Simulation summary

compound & symmetry & functional & ΔE$_{f}$ [eV atom⁻¹] \\
\hline
Fe$_{2}$Al$_{3}$Si & Fd$\bar{3}$m, No. 227 & r2SCAN & -0.26 \\
ilmenite NaBiO$_{3}$ & R$\bar{3}$, No. 148 & r2SCAN & -1.28 \\
SrBiSe$_{2}$F & P4/nmm, No. 129 & r²SCAN+rVV10 & -1.98 \\
MnCr2Se6 & C2/m & r²SCAN+rVV10 & -0.68 \\